Calculated properties

Task: estimate the PET-OMAD-S (machine-learned potential) result for Cd2SSe (Pmn21).
Answer: bulk modulus 55 GPa

Q: What does PET-OMat-S (machine-learned potential) give for Si3GeSn2 (Imm2, No. 44)?
A: The bulk modulus is 58 GPa.